Computed values

isolated Pd adatom on the clean (010) surface of NiSi (space group Pnma, shortest axis b)
functional: transition-state theory on rev-vdW-DF2 with r2SCAN+rVV10's prefactor
remark: the same calculation in r2SCAN+rVV10 missed its lab check on barriers; the thin slab distorts; the surface is metastable, as it has a lower form
adatom hop rate per path along the second-easiest diffusion direction at 25 °C: 9.3e-16 s⁻¹
adatom hop rate per path along the second-easiest diffusion direction at 100 °C: 3.4e-10 s⁻¹
adatom hop rate per path along the second-easiest diffusion direction at 250 °C: 0.00076 s⁻¹
adatom hop rate per path along the second-easiest diffusion direction at 400 °C: 2.5 s⁻¹

lone Na ad-atom directly on InP(110), with no layer in between
functional: transition-state theory on r2SCAN+rVV10
remark: this method missed its lab check on barriers
adatom hop rate per path along the second-easiest diffusion direction at 25 °C: 82 s⁻¹
adatom hop rate per path along the second-easiest diffusion direction at 100 °C: 11000 s⁻¹
adatom hop rate per path along the second-easiest diffusion direction at 250 °C: 3e+06 s⁻¹
adatom hop rate per path along the second-easiest diffusion direction at 400 °C: 6.6e+07 s⁻¹